First-principles data

Formula & Symmetry & System & Theory & Remark & Substitutional energy [eV] \\
\hline
Ni$_{12}$P$_7$Sc$_2$ & P$\bar{6}$, no. 174 & Hf-for-Sc substitution (15-fold site), 1 in 4 & r2SCAN+SOC & - & 0.65 \\
Cu$_3$La$_4$Ru & Pmm2, no. 25 & Zn-for-Cu substitution (next to 7 La and 2 Ru), 1 in 12 & r²SCAN & - & -0.34 \\
CuSb$_3$Sr$_2$Zn$_2$ & P6$_3$/mmc, no. 194 & Mg-for-Cu substitution, 1 in 6 & optPBE-vdW & - & 0.44 \\
HfSeTa & P4/nmm, no. 129 & Nb-for-Ta substitution, 1 in 8 & HSE06+D3(BJ) & - & -0.07 \\
In$_2$Pd$_9$Sb & P4/mmm, no. 123 & Ag-for-In substitution, 1 in 8 & HSE06 & doubtful & 2.26 \\
Bi$_6$LaY$_5$ & C2/m, no. 12 & Ge-for-Bi substitution (site 2 of 2), 1 in 18 & PBEsol & - & 0.58 \\
AuSnInSe3 & Cmcm & Bi substituting for Sn, 1 in 6 & MACE-MPA-0 (machine-learned potential) & - & 0.23 \\
Al$_2$C$_4$Ta$_5$Zr & P$\bar{3}$m1, no. 164 & Ti-for-Ta substitution (site 3 of 3), 1 in 20 & SevenNet-l3i5 (machine-learned potential) & - & -0.70 \\